MnTiHfSr3O9 in P3m1, at the lattice parameters of Ba3HfTiMnO9 by HSE06 -> net magnetization 0.20 μB per atom
Sn3Te in P4/mmm by HSEsol -> calculated bandgap 0.00 eV
Cs2GeClBr5 in I4mm by LDA (remark: doubtful: it includes the strain energy of another functional's geometry) -> E_form -1.46 eV atom⁻¹
Pt2Re2Se5Te3 in P3m1 by r2SCAN+rVV10 -> net magnetization 0.11 μB per atom
TaNa3O4 in I-42m by r2SCAN -> electron effective mass 0.60 m₀
In2Al4P5Sb in P3m1, +1% biaxial strain in the (10-10) plane by r2SCAN -> mean atomic volume 23.9 Å3/atom
Zn6Se4TeS in C222 by PBEsol -> E_form -0.63 eV atom⁻¹
H8N2ClF in F-43m, at 7.5 GPa by HSE06 -> calculated minimum vertical band gap 8.145 eV
SiSe2 in P-3m1, biaxially strained by +1.5% in the (0001) plane by HSE06+D3 -> electron effective mass 0.32 m₀
ZnAl2HfN4 in Pm by PBEsol (remark: doubtful) -> directionally averaged hole effective mass (harmonic mean) 4.680 m₀
Bi4S3Te3 in Cm, (0001) biaxial strain, ε∥ = +3%, ε⊥ = 0 by PET-OMat-S+D3(BJ) (machine-learned potential) -> strain energy 15.58 meV atom⁻¹, ⟨σ∥⟩ (tension positive) 2.704 GPa
VNbK2S4 in P-6m2 by LDA -> B0 84 GPa